Ca4CoHf5Ti5SbO28 (P1) by r2SCAN+rVV10 => shear modulus 98 GPa, Young's modulus 249 GPa
yttrium molybdate (C2/c) by DFT-r2SCAN => shear modulus 34 GPa, Young's modulus 90 GPa
Mg2SeS (R-3m) by r2SCAN+rVV10 => shear modulus 46 GPa, Young's modulus 114 GPa
β-GaAlO3 by DFT-r2SCAN => shear modulus 96 GPa, Young's modulus 246 GPa